DFT results

Calculations on the etch step (*O)SiF3 + HF(g) + NH3(g) → *OH + NH3(g) + SiF4(g) (HF breaking the last Si-O back bond, with NH3 as the proton's relay) on (101) surface of α-cristobalite SiO2 with a single-silanol density of 4.9 nm⁻² (supercell cross-section 1.63 nm²) with rev-vdW-DF2//r²SCAN+rVV10 (remark: r2SCAN+rVV10 missed its lab check on barriers; a barrierless path may exist; a higher saddle may lie on the way; a lower path may exist; the saddle covers only a later part of the step; the saddle covers only part of the step) yield a reverse barrier from an intermediate of 0.41 eV.
Calculations on the etch step (*Ge)GeF3 + H2O(g) → *GeH + GeF3(OH)(g) (H2O breaking the last Ge-Ge back bond; once the site has reacted with 2 F2) on F-terminated Ge(110) (one F per surface Ge atom) (supercell cross-section 1.36 nm²) with HSE06-D3(BJ)//r²SCAN+rVV10 with a ωB97M-V cluster correction (remark: r2SCAN+rVV10 missed its lab check on barriers; a higher saddle may lie on the way; may include the relief of strain in an etched pit; other bonds change too; the saddle covers only a later part of the step; the saddle covers only part of the step) yield an activation energy of the reverse reaction starting from the adsorbed products of 1.07 eV.